Computed values

Compound	Space group	System	Theory	Remark	Result
PtAl₂	Fm3̄m	Cl in an interstitial position	r2SCAN	not checked against measurements; a host atom left its site as it relaxed	formation energy relative to the most stable Cl site in the extreme Pt-rich limit, where a native defect has zero formation energy 1.82 eV; formation energy relative to the most stable Cl site in the extreme Al-rich limit, where a native defect has zero formation energy 3.30 eV; formation energy above that of the most favorable Cl site, for chemical potentials at the middle of their allowed range 2.56 eV
β-Si₃N₄(0001) surface with 6.0 NH₂ and 6.0 NH groups per nm²	-	N atom (in C2H11AlHfN3; bonded to 2 H, Al and Hf) of the adsorbed product of the step Hf-N-H* + AlMe3 → Hf-N-AlMe2* + CH4 (earlier: HfCl4 binds at N-H and loses Cl as HCl, then NH3 replaces the grafted group's Cl with NH2, releasing HCl (three times)), coverage 0.67 × 10¹⁴ cm⁻²	HSE06 ΔSCF on r²SCAN+rVV10 geometries	not checked against measurements; the product may have lower forms	N 1s BE shift from N with 3 bonded H neighbors in NH₃ vapor -3.64 eV
third transition state in the aqueous cleavage of the Si-Si bond of SiHF-Si on an edge of a ten-atom cage cut from silicon and capped with H, as on a (100) face (a cluster model of silicon) by F⁻	-	3 further explicit waters, etchant at 1 mol/L, associative path; at this point: Si-O forms	ωB97M-V/SMD//B3LYP-D4	-	IAO partial charge of the central Si 1.34 e; partial charge on the leaving silicon from intrinsic atomic orbital analysis -0.43 e; Wiberg bond order of the Si–O bond being formed 0.19
Ru(0001), with a quarter layer of O in hcp hollows (2×2)	-	N atom (bonded to 3 C and Al) of intact adsorbed AlH3(NMe3), coverage 0.99 per nm²	PBEsol ΔSCF on r²SCAN+rVV10 geometries	not checked against measurements; at best metastable, as a reacted form is lower; the hole is probably overscreened in this small cell	core-level N 1s binding-energy shift (relative to N bonded to 3 C and Al in gaseous AlH3(NMe3), after adding the adsorbate-free surface's work function) -1.11 eV
clean (100) surface of TiN	-	S atom (bonded to H and C, and to Ti of the surface) of intact adsorbed BuSH, coverage 0.86 × 10¹⁴ cm⁻²	PBEsol ΔSCF on r²SCAN+rVV10 geometries	not checked against measurements	core-level S 2p3/2 binding-energy shift (relative to S bonded to H and C in gaseous BuSH, after adding the adsorbate-free surface's work function) -1.87 eV
4H-SiC	-	N on the C site paired with Cl on the C site, 4H polytype, 0 charge state, C site with 4 Si neighbors at 1.88–1.90 Å	r2SCAN	-	Si Bader charge (one atom, 1.8 Å from the defect center) 2.00 e; q_Bader(Si) at 2.5 Å from the defect centre (mean of 2 atoms, lower-valued of 2 distinct sets there) 2.73 e; average Bader charge of 2 Si atoms 2.5 Å from the defect center (higher-valued of 2 types at that distance) 2.82 e; C Bader charge (one atom, 2.6 Å from the defect center) -2.75 e; C Bader charge (one atom, 2.7 Å from the defect center) -2.74 e; C Bader charge (one atom, 3.2 Å from the defect center) -2.73 e
the reaction Cu(C2H4)* → Cu* + C2H4* on Cu(111)	-	-	r²SCAN+rVV10//rev-vdW-DF2	the same calculation in rev-vdW-DF2 missed its lab check	forward barrier E_a,fwd, referenced to the adsorbed reactant 0.92 eV
Al substituting for Hf paired with an O vacancy at the 180° domain wall on (110) in polar orthorhombic (Pca2₁) Hf₀.₅Zr₀.₅O₂	-	reversal of the tetragonal pattern without a polar-layer shift, cations ordered on alternate planes normal to c, one defect of charge +1 per 74 Å² of wall, at (0, 0, 0) and (0.25, -0.25, 0.25) of the nonpolar prototype cell, O site in 3-fold coordination	PBEsol on r²SCAN+rVV10 geometries	not checked against measurements; uncorrected for its images' field, which can attract the wall	defect-to-DW binding energy (positive means attraction) 0.607 eV; absolute domain-to-domain energy difference of the defect 0.000 eV
W on the Al site at the Σ3 (112)[11̄0] symmetric tilt grain boundary of CsCl-type NiAl	-	solute concentration per unit boundary area: 4.98 nm⁻²	LAK + Landauer transport	the same calculation in r2SCAN missed its lab check on pure metals' clean boundaries; the solute changed the boundary's structure; may not be converged	solute contribution to the specific grain boundary resistance 1.08 fΩ m²; specific resistance 1.39 fΩ m²; mean electron reflectivity 59.2 %; area-normalized Landauer conductance 0.4260 ×10¹⁵ S/m²
initially bare InP(110), after adsorbing 2.7 F per nm²	-	removal of one surface atom as In(g), 1.47 nm² cell	HSE06//r²SCAN+rVV10	not checked against measurements; a rebuilt layer, which a real surface needn't reach; an upper bound	minimum removal energy over the sites sampled, any ligands coming from the surface 3.93 eV
Si	Fd3̄m	gallium on a silicon site at a coherent twin boundary (CTB) on (111), charge q = -1, vs. the same site in the bulk crystal	r²SCAN (VASP)	not checked against measurements	site energy ΔE in a hexagonal (ABA) stacking environment, 1.2 Å from the central plane of the planar defect -0.024 eV; site energy ΔE in a cubic (ABC) stacking environment, 2.0 Å from the central plane of the planar defect -0.003 eV; site energy ΔE in a cubic (ABC) stacking environment, 4.3 Å from the central plane of the planar defect -0.001 eV; site energy ΔE in a cubic (ABC) stacking environment, 5.1 Å from the central plane of the planar defect 0.002 eV; site energy ΔE in a cubic (ABC) stacking environment, 7.5 Å from the central plane of the planar defect -0.001 eV
initially bare Ge(100), with buckled dimers (p(2×2)), after adsorbing 4.7 H per nm²	-	reaction H(g) → H(surface), 1.28 nm² cell	HSE06//r²SCAN+rVV10	r2SCAN+rVV10 missed its lab check on metals	cumulative average reaction energy up to this coverage, starting from zero -2.90 eV
shorted parallel-plate capacitor made of (0001)-oriented WZ GaN and (111)-oriented, tantalum-terminated TaN electrodes	-	8 cation planes thick, rock-salt TaN strained to fit the film, single domain, at the interface that the polarization points away from	r²SCAN+rVV10	not checked against measurements; an interface reacted	number of contacts per unit area between film N and electrode Ta atoms 11.4 per nm²; shortest N(film)–Ta(electrode) distance 2.09 Å; ⟨d⟩ of N(film)–Ta(electrode) contacts 2.09 Å; number of contacts per unit area between film Ga and electrode Ta atoms 34.2 per nm²; shortest Ga(film)–Ta(electrode) distance 3.27 Å; ⟨d⟩ of Ga(film)–Ta(electrode) contacts 3.27 Å
monoclinic HfO2	P21/c	C on O's site next to Sr on Hf's site, charge +4, at a 3-fold site of O, C1 symmetry, local vibrational mode: the 2nd highest of 4	r2SCAN	its lab check passed, but had no case like this	¹²C→¹³C isotope shift of the harmonic frequency for the defect's C atom -39.8 1/cm
H/RuAl(110) with 4.0 H atoms nm⁻² adsorbed on the originally clean surface	-	reaction 1/2 H2(g) → H(surface), surface unit cell of 1.00 nm²	rev-vdW-DF2//r²SCAN+rVV10	r2SCAN+rVV10 missed its lab check; r2SCAN+rVV10's magnetism here may be an artefact	cumulative average reaction energy up to this coverage, starting from zero -0.68 eV; interval-averaged reaction energy (coverage from 1.0/nm² to the current coverage) -0.69 eV
AlN(0001) with every outermost Al atom capped, 75% by NH₂ and 25% by NH₃	-	reaction N-H* + MoF6 → N-MoF5* + HF, 1.00 nm² slab cell, gas phase at 10 Pa	transition-state theory on HSE06-D3(BJ)//r²SCAN+rVV10	not checked against measurements; other bonds change too; the polar slab has an unscreened field	Arrhenius activation energy for desorption of the gaseous product at 250 °C 0.49 eV; lg(k_des/s⁻¹) for gaseous product desorption, T = 250 °C 10.3